compound & case & theory & remark & transition level above valence band of 4H-SiC (0/-1) [eV] \\
\hline
interstitial C near the interface of SiO$_2$ on the polar faces of 4H-SiC & 1.0 Å into the amorphous SiO2 from interface 1, the Si face, (0001), of 4H-SiC against SiO2, bonded to 1 H + 1 O + 1 Si at charge +2, bonded to 1 O + 3 Si at charge -2 & HISS & one site in one model; one charge is only metastable; includes a wider rearrangement of the stack; the defect moves or rebonds away from this site; the same calculation in HSE06 missed its lab check & 4.64 \\